DFT results

| compound | symmetry | case | functional | remark | result | observed |
|---|---|---|---|---|---|---|
| Y4NiPd2PtAs4 | Pm | - | r²SCAN | - | electronic density of states near the Fermi level (within about 0.4 eV) 0.325 states/eV per atom; mixing enthalpy with respect to Pmc21 Y2NiPdAs2 and Pmc21 Y2PdPtAs2 5.884 meV/atom | - |
| NiAs-type ScTe | - | (11-20) surface, 18.2 Å film | r²SCAN | - | E_surf 0.75 J/m² | - |
| Mg4YPt2 | P42/mnm | neutral B interstitial, 28-atom cell, from the pure elements | r2SCAN+SOC | doubtful: it includes the strain energy of another functional's geometry | E_form 0.86 eV | - |
| Mo1 S2 Te2 Zr1 | P3m1, No. 156 | neutral S vacancy defect (next to 3 Zr), 24-atom cell, from the pure elements | LDA | doubtful: it includes the strain energy of another functional's geometry | E_form 3.75 eV | - |
| Ag1 Al6 | R-3m, No. 166 | substitutional Cd impurity at the Ag site, 1 in 4 | LDA | doubtful: it includes the strain energy of another functional's geometry | ΔE_sub 0.49 eV | - |
| Mn1 O6 Ti2 Zn1 | R3, No. 146 | substitutional Al impurity at the Zn site, 1 in 4 | HSE06 | - | theoretical widest band gap in the vicinity of the Fermi level 2.588 eV; theoretical HOMO-LUMO gap 0.000 eV; largest atomic spin magnetic moment 4.531 μ_B | - |
| SrMgPdZn | R3m | neutral Pd-on-Mg antisite, 32-atom cell | HSE06 | - | electronic density of states near the Fermi level (within about 0.4 eV) 0.387 states/eV per atom | - |
| Bi2 Cs1 O5 Rb1 | P1, No. 1 | - | AM05 | doubtful | CBM effective mass 1.05 m_0 | - |
| ordered PbSe0.625Te0.375 | P2/m, No. 10 | substitutional Al impurity at the Pb site (site 3 of 4), 1 in 16 | HSE06 | - | theoretical widest band gap in the vicinity of the Fermi level 0.748 eV; theoretical HOMO-LUMO gap 0.000 eV | - |
| Ge5 Si7 | P2, No. 3 | neutral Ge interstitial, 48-atom cell | r²SCAN | - | theoretical widest band gap in the vicinity of the Fermi level 0.435 eV; theoretical HOMO-LUMO gap 0.000 eV | - |
| BaSr3In4P4 | I4mm | - | r²SCAN | - | average volume per atom 30.1 Å3/atom | - |
| Cl4 Cs2 F2 Mn1 | I4/mmm, No. 139 | neutral H interstitial defect, 36-atom cell, from the pure elements | r²SCAN | - | E_form 2.12 eV | - |
| Hf1 Pt2 Si2 Ta1 | Pmn2_1, No. 31 | - | HSE06 | - | formation energy from the elements -1.05 eV per atom | - |
| Ag1 Au2 Pd6 | C2/m, No. 12 | - | SevenNet-l3i5 (machine-learned potential) | - | formation energy from the elements -0.08 eV per atom | - |
| Au2 Cu13 | P-1, No. 2 | substitutional Pd impurity at the Au site, 1 in 4 | r²SCAN | - | ΔE_sub -0.32 eV | - |
| Ga2 O7 Si2 | P2_1/c, No. 14 | (010) surface, 9.4 Å film | r²SCAN | - | CBM depth below vacuum 4.73 eV | - |
| Hf1 Mg1 Zn2 | Fm-3m, No. 225 | - | HISS | - | electronic density of states near the Fermi level (within about 0.4 eV) 0.245 states/eV per atom | - |
| ScNiC2 | P4/nmm | (100) surface, 5.0 Å film | r²SCAN | - | work function 3.77 eV | - |
| LaNi4Cu | F-43m | Co substituting for Cu, 1 in 4 | HSEsol | - | electronic density of states near the Fermi level (within about 0.4 eV) 0.401 states/eV per atom; spin polarization near E_F -57.15 %; net spin magnetization integrated over the cell 8.238 μ_B; largest atomic spin magnetic moment 1.947 μ_B | - |
| S3 Se2 Te1 Zn6 | P3m1, No. 156 | neutral S vacancy defect (site 3 of 3), 36-atom cell, from the pure elements | HSE06 | doubtful: it includes the strain energy of another functional's geometry | E_form 3.92 eV | - |
| BGO (Bi4Ge3O12) | - | substitutional Cr impurity at the Bi site, 1 in 8 | HSE12s | - | theoretical widest band gap in the vicinity of the Fermi level 4.361 eV; theoretical HOMO-LUMO gap 4.361 eV; net spin magnetization integrated over the cell 3 μ_B; largest atomic spin magnetic moment 2.559 μ_B | undoped Bi4Ge3O12 (eulytite, I-43d): band gap = 4.1 eV (298 K, approximate value) |
| Mg1 Sc4 Y5 | P4/mmm, No. 123 | (110) surface, 7.3 Å film | HSE06 | - | electronic density of states near the Fermi level (within about 0.2 eV) 1.475 states/eV per atom | - |
| Ba2Ag3ZnAl4 | P-4m2 | neutral Ag-on-Al antisite (site 1 of 3), 40-atom cell, from the pure elements | rev-vdW-DF2 | doubtful: it includes the strain energy of another functional's geometry | E_form 0.31 eV | - |
| Cu1 Pd2 Sc1 | I4/mmm, No. 139 | (100) surface, 4.0 Å film | HSE06 | - | work function 3.92 eV | - |